Computed values

compound	case	functional	remark	saddle-point energy with respect to the gaseous reactant [eV]
the reaction Ir(CH2CHCH2)3* → Ir(CH2CHCH2)2(CH2CCH2)* + H* on Ir(111) precovered with 5.0 O per nm²	1.61 nm² cell	RPBE//rev-vdW-DF2	any barrier to entering the layer is left out	0.77
HCOOH* decomposition to COOH* and H* on the (111) face of rhodium carrying 1.9 acetylacetonate groups per square nanometer	1.57 nm² cell, acac: acetylacetonate	optB88-vdW//rev-vdW-DF2	the same calculation in rev-vdW-DF2 missed its lab check on clean surfaces' barriers; any barrier to entering the layer is left out	-0.40
the reaction chd* → cyclo[CH2CHCHCHCHCH]* + H* on Mo(110) precovered with 1.7 PhEt per nm²	1.75 nm² cell, PhEt: ethylbenzene, chd: 1,3-cyclohexadiene	rev-vdW-DF2	this method missed its lab check on clean surfaces' barriers; the layer rearranges into a higher form than its reference, and a lower one may exist; the search may have missed a lower arrangement of the layer; any barrier to entering the layer is left out	-1.94
the reaction (CH3)2NNH2* → CH3N(CH2)NH2* + H* on Ru(0001) precovered with 1.9 (Cp) per nm²	1.59 nm² cell	optB88-vdW//rev-vdW-DF2	the same calculation in rev-vdW-DF2 missed its lab check on clean surfaces' barriers; any barrier to entering the layer is left out	-0.55